Task: estimate the RPBE//rev-vdW-DF2 result for CHCHCCHCHC* dissociation into CHCHCCHCH* and C* on Rh(100).
Answer: reaction barrier measured from the adsorbed reactant 0.84 eV